First-principles data

## silicon, Se–O complex (Se$_\text{Si}$–O$_\text{i}$), charge +1, spin 1/2, about Cs symmetry, nucleus: Si with 4 Si at 2.35 to 2.36 Å, 3.7 Å from the atom with the most spin, mean of 2 alike
DFT-HSE06 results
remark: probably depends on the cell's size; the isotropic part lacks core polarization
A$_{iso}$(²⁹Si): -19.8 MHz
²⁹Si anisotropic hyperfine parameter b (with A∥ = a + 2b): -0.94 MHz

## 4H-silicon carbide in P6$_{3}$mc, Sc–vacancy complex (Sc$_\text{Si}$–V$_\text{C}$), 4H polytype, charge 0, spin 1/2, on the hexagonal site of C and the quasi-cubic site of Si, about Cs symmetry, nucleus: Si with 4 C at 1.88 to 1.91 Å, 3.0 Å from the atom with the most spin
DD-PBE0 on HSE06 geometries results
remark: the isotropic part lacks core polarization
A$_{iso}$(²⁹Si): -29.8 MHz
²⁹Si anisotropic hyperfine parameter b (with A∥ = a + 2b): -3.36 MHz